First-principles data

## spinel CdAl2O4 (space group Fd-3m)
r²SCAN results
lattice parameter a: 8.385 angstrom
density ρ: 5.190 g/cm3
average distance from each atom to its closest neighbor: 1.965 angstrom
mean O–neighbor distance (4 nearest neighbors): 1.983 angstrom

## CaHgF2I2 (space group R-3m)
GGA-PBEsol results
lattice parameter a: 3.901 angstrom
unit-cell edge length c: 34.07 angstrom
density ρ: 5.907 g/cm3
average distance from each atom to its closest neighbor: 2.661 angstrom
minimum nearest-neighbour distance: 2.381 angstrom

## HgCaGeSb<sub>2</sub> (space group No. 187), scandium atom occupying a calcium lattice site (Sc<sub>Ca</sub>), doped with 12.5% scandium
r²SCAN results
lattice parameter a: 4.539 angstrom
unit-cell edge length c: 16.64 angstrom
lattice volume change on a per-atom basis: -3.462 %

## NbWC2 (space group P-6m2), P substituting for C (next to 3 Nb and 3 W), 1 in 16
r²SCAN results
lattice parameter a: 3.144 angstrom
unit-cell edge length c: 10.62 angstrom
mean distance between the dopant and its 6 nearest neighbours: 2.404 angstrom
lattice volume change on a per-atom basis: 3.149 %

## barium zirconium tin oxide (Ba<sub>2</sub>ZrSnO<sub>6</sub>) (space group No. 123)
GGA-PBEsol results
lattice parameter a: 4.166 angstrom
unit-cell edge length c: 8.260 angstrom
density ρ: 6.726 g/cm3
average distance from each atom to its closest neighbor: 2.238 angstrom
mean Sn–neighbor distance (6 nearest neighbors): 2.071 angstrom

## Ga5AlAs6 (space group P2), Fe substituting for Ga (site 2 of 3), 1 in 10
GGA-PBE results
lattice parameter a: 5.749 angstrom
b-axis length: 5.748 angstrom
unit-cell edge length c: 9.096 angstrom
mean distance between the dopant and its 4 nearest neighbours: 2.427 angstrom
lattice volume change on a per-atom basis: -0.617 %

## CdPTe3 (space group C2/m)
PBE+D3(BJ) results
lattice parameter a: 6.982 angstrom
b-axis length: 12.10 angstrom
unit-cell edge length c: 7.435 angstrom
density ρ: 5.838 g/cm3
average distance from each atom to its closest neighbor: 2.529 angstrom
conventional-cell β: 107.6 °

## Si<sub>6</sub>C<sub>5</sub>Ge (space group No. 1), arsenic atom occupying a germanium lattice site (As<sub>Ge</sub>), 1 in every 4 substituted
GGA-PBEsol results
lattice parameter a: 3.127 angstrom
b-axis length: 6.482 angstrom
unit-cell edge length c: 7.240 angstrom
mean distance between the dopant and its 4 nearest neighbours: 2.279 angstrom
lattice volume change on a per-atom basis: -0.246 %